We ran HSE06 on neutral V_Pd (site 3 of 4) in MgHf₂Pd₉ in P4/mmm (24-atom cell) and found that its density of states within about 0.4 eV of the Fermi energy is 0.243 states/eV per atom. We ran r2SCAN on a neutral Hf vacancy in Hf2Fe7 in C2/m (36-atom cell) and found that its density of states within about 0.4 eV of the Fermi energy is 0.653 states/eV per atom, its spin polarization near EF is -33.42 %, its M_tot per cell is 63.15 μB and its maximum spin magnetic moment on a single atom is 2.805 μB. When neutral Ptᵢ in Y₃PtAuAgIn₃ in P3 (27-atom cell) is calculated with r2SCAN, the density of states within about 0.4 eV of the Fermi energy is 0.390 states/eV per atom. When neutral Hᵢ in LaIrCu in C2/m (36-atom cell) is calculated with r2SCAN+D3(BJ), the density of states within about 0.4 eV of the Fermi energy is 0.483 states/eV per atom. When Zn substituting for Al (site 3 of 3) in Cu4Al3 in R3m (4.76% Zn) is calculated with LDA, the density of states within about 0.4 eV of the Fermi energy is 0.291 states/eV per atom. We ran PBEsol on InAg₈Te₆ in P1 (close pair) and found that its density of states within about 0.4 eV of the Fermi energy is 0.274 states/eV per atom. We ran HSEsol on a neutral C interstitial in Au10Zn2Bi in P-1 (26-atom cell) and found that its density of states within about 0.4 eV of the Fermi energy is 0.259 states/eV per atom. When Li substituting for Al (next to 1 C and 3 N) in Al8C3N4 in R-3m (1 in 24) is calculated with PBEsol, the density of states within about 0.4 eV of the Fermi energy is 0.147 states/eV per atom. When Na_Ca (4-fold site) in Ca₅Ga₃ in Fmmm (1 in 20) is calculated with r2SCAN+SOC, the density of states within about 0.4 eV of the Fermi energy is 0.729 states/eV per atom. When Hf_Nb in Ta₃NbMo₄ in P4/mmm (1 in 4) is calculated with r2SCAN, the density of states within about 0.4 eV of the Fermi energy is 0.774 states/eV per atom. We ran r2SCAN+rVV10 on neutral V_Ta (6-fold site) in Ta₆CoC₃S₆ in C2/m (32-atom cell) and found that its density of states within about 0.4 eV of the Fermi energy is 0.347 states/eV per atom, its spin polarization near EF is -5.89 %, its M_tot per cell is 4.118 μB and its maximum spin magnetic moment on a single atom is 1.961 μB. We ran HSE06 on LaGa₆Al in P4/mmm and found that its density of states within about 0.4 eV of the Fermi energy is 0.285 states/eV per atom. We ran HSE06 on P_As (4-fold site) in CaPdAs₂ in P2₁/m (1 in 16) and found that its density of states within about 0.4 eV of the Fermi energy is 0.286 states/eV per atom. When GeSi₂C₂Sn in P6₃mc is calculated with HSE06 (remark: doubtful), the density of states within about 0.4 eV of the Fermi energy is 0.080 states/eV per atom. When Sr₄Pt₃Ga in Pmm2 is calculated with BLYP, the density of states within about 0.4 eV of the Fermi energy is 0.432 states/eV per atom. We ran HSE12 on a neutral Hf vacancy (site 3 of 3) in Hf3MoC2Si2 in P3m1 (32-atom cell) and found that its density of states within about 0.4 eV of the Fermi energy is 0.293 states/eV per atom. We ran PBEsol on Co_Ni in epsilon-FeSi-type NiSi (1 in 16) (remark: doubtful: the average over energy may be far from the value at the Fermi level itself, and can even change the other way) and found that its density of states within about 0.4 eV of the Fermi energy is 0.349 states/eV per atom. We ran LDA on neutral Ni_Ga in Sc₄NiCu₂Ga in R3̄m (32-atom cell) and found that its density of states within about 0.4 eV of the Fermi energy is 0.755 states/eV per atom. We ran SCAN+rVV10 on neutral V_S in Ag₂Ti₂HfS₆ in P3̄1m (33-atom cell) and found that its density of states within about 0.4 eV of the Fermi energy is 0.537 states/eV per atom. When Ru₂Ni₃CuAl₆ in P4mm is calculated with HISS, the density of states within about 0.4 eV of the Fermi energy is 0.227 states/eV per atom. When neutral V_Al (site 1 of 3) in CaAl₃Ge in P1 (25-atom cell) is calculated with PBEsol, the density of states within about 0.4 eV of the Fermi energy is 0.406 states/eV per atom. When CaPd₄In₂Sn in R3̄m is calculated with HSEsol, the density of states within about 0.4 eV of the Fermi energy is 0.266 states/eV per atom. We ran WC on a neutral Ge-on-Rh antisite in CaRhGe2 in C2/m (32-atom cell) and found that its density of states within about 0.4 eV of the Fermi energy is 0.415 states/eV per atom. When neutral Mo_Sn (3-fold site) in MoSn₃S₄Te₄ in Cm (24-atom cell) is calculated with HISS, the density of states within about 0.4 eV of the Fermi energy is 0.354 states/eV per atom. We ran HSE06 on Hf2Ge in P-62m and found that its density of states within about 0.4 eV of the Fermi energy is 0.351 states/eV per atom. We ran HSE06 on neutral V_C (site 2 of 2) in Zr₅C₄N in Immm (30-atom cell) and found that its density of states within about 0.4 eV of the Fermi energy is 0.169 states/eV per atom. When Ru_Co in TaCoAl₅ in P4/mmm (1 in 4) is calculated with HSE06, the density of states within about 0.4 eV of the Fermi energy is 0.350 states/eV per atom. When Sn_In in Sr₂AuIn₆ in P3̄m1 (1 in 36) is calculated with v2-sregTM, the density of states within about 0.4 eV of the Fermi energy is 0.501 states/eV per atom. We ran PBEsol on Co_Pt in PtPdCuSn in I4̄m2 (1 in 8) and found that its density of states within about 0.4 eV of the Fermi energy is 0.379 states/eV per atom. We ran r2SCAN on neutral V_Ir in Mo₃IrPtAl₃ in R3 (32-atom cell) and found that its density of states within about 0.4 eV of the Fermi energy is 0.680 states/eV per atom. We ran HSE06 on Co substituting for Al in Ti2AlN in P63/mmc (1 in 8) and found that its density of states within about 0.4 eV of the Fermi energy is 0.325 states/eV per atom. We ran PBEsol on neutral N_C (next to 2 Hf and 4 Ta) in Hf₂Ta₂C₃N in Pmmm (32-atom cell) and found that its density of states within about 0.4 eV of the Fermi energy is 0.263 states/eV per atom.